Compound & Space group & Theory & Volume [Å³/atom] \\
\hline
MnCo3 & Pmmm & PET-OMat-S (machine-learned potential) & 11 \\
ordered Hf0.5Ti0.5ZrNbN3 & Amm2 & PET-MAD-S 1.6 (machine-learned potential) & 11 \\
ordered SrAl0.5Ga0.5Ge & Pmm2 & SevenNet-l3i5 (machine-learned potential) & 26 \\
Al4As2S3 & P-6m2 & DFT-PBE & 20 \\